| Crystal | Space group | Case | Method | Remark | Result | observed |
|---|---|---|---|---|---|---|
| orthorhombic platinum silicide | - | neutral platinum self-interstitial, supercell of 32 atoms | DFT-PBE | - | maximum host-atom displacement Δr_max 0.376 Å | - |
| hexagonal NiHI | P63/mmc | (11-20) surface, 8.8 Å thick layer | DFT-PBE | - | slab thickness between the outermost nuclei 7.330 Å; minimum atomic pair distance r_min 1.625 Å | - |
| BaLaGaO4 | I4mm | (100) surface, 4.0 Å film | optB88-vdW | doubtful: it includes the strain energy of another functional's geometry | γ_surf 1.04 J/m^2 | - |
| B1 zirconium nitride | - | (0 0 1) surface, 11.5 Å thick layer | DFT (LDA) | - | workfunction 2.74 eV | ZrN (Fm-3m): work function 3.9 eV |
| rhombohedral ScInO3 | R-3 | (0001) surface, 14.5 Å thick layer | DFT (LDA) | - | IP 6.53 eV | - |
| tetragonal PbSnO2 | P4/nmm | two-dimensional crystal, 3-layer-thick film | HSE06@PBE | doubtful | IP 3.90 eV | - |
| trigonal Si2CGe | P3m1 | (11-20) surface, 3.4 Å thick layer | DFT (r2SCAN) | - | E_vac − E_CBM 4.21 eV | - |
| In2Ga2P3As | R3m | (11-20) surface, 6.1 Å film | hybrid DFT (HSE06) | - | E_vac − E_CBM 4.46 eV | - |
| orthorhombic Sc2InN3 | Immm | neutral scandium-site vacancy, vs. pure elements, 30 atoms/cell | PET-OMat-S (machine-learned potential) | - | E_form 8.67 eV | - |
| rhombohedral ordered InP0.2As0.8 | R3m | (11-20) surface, 8.6 Å thick layer | DFT-PBE | doubtful: it includes the strain energy of another functional's geometry | γ_surf 0.44 J/m^2 | - |
| SnGe3Si2N8 | Pm | neutral Ge vacancy (site 3 of 3), 28-atom cell | DFT-PBE | - | calculated largest energy gap near the Fermi level 1.060 eV; calculated highest occupied to lowest unoccupied eigenvalue gap 0.000 eV | - |
| Ga8Se5S3 | - | sheet | MS2 | - | effective mass of electrons 0.36 m_e | - |